Computed values

## orthorhombic CGeHf3 (space group Cmcm)
phonons alone in r2SCAN, at 300 K results
electron λ_mfp (300 K, r2SCAN): 5.5 nm

## orthorhombic C2GaZr4 (space group Cmcm)
phonons alone in r2SCAN, at 300 K results
electron λ_mfp (300 K, r2SCAN): 4.8 nm

## orthorhombic AlNZr3 (space group Cmcm)
phonons alone in r2SCAN, at 300 K results
electron λ_mfp (300 K, r2SCAN): 5.1 nm

## hexagonal Cu3Mg2Si (space group P63/mmc)
phonons alone in r2SCAN, at 300 K results
electron λ_mfp (300 K, r2SCAN): 21.8 nm

## RuCu2Zn5 (space group I4/mmm)
phonons alone in r2SCAN, at 300 K results
electron λ_mfp (300 K, r2SCAN): 7.8 nm

## orthorhombic Al2Mo3Si4 (space group C222)
phonons alone in r2SCAN, at 300 K results
electron λ_mfp (300 K, r2SCAN): 5.2 nm

## SrNiGe (space group Pnma)
phonons alone in r2SCAN, at 300 K results
electron λ_mfp (300 K, r2SCAN): 4.6 nm

## orthorhombic S2Y4Zn (space group Cmcm)
phonons alone in r2SCAN, at 300 K results
electron λ_mfp (300 K, r2SCAN): 2.6 nm

## orthorhombic N2ScTi2 (space group Immm)
phonons alone in r2SCAN, at 300 K results
electron λ_mfp (300 K, r2SCAN): 5.6 nm

## cubic HgY (space group Pm-3m)
phonons alone in r2SCAN, at 300 K results
electron λ_mfp (300 K, r2SCAN): 4.6 nm

## Ba3BiO (space group Pm-3m)
phonons alone in r2SCAN, at 300 K results
electron λ_mfp (300 K, r2SCAN): 5.5 nm

## monoclinic Bi8Pd3Rh (space group P2/m)
phonons alone in r2SCAN, at 300 K results
electron λ_mfp (300 K, r2SCAN): 7.6 nm